DFT results

r²SCAN+rVV10 gives the body-centered cubic Li(100)/body-centered cubic Mo(100) interface a work of separation of 2.06 J/m², a shortest distance across of 2.73 Å and a contact potential of -0.840 eV.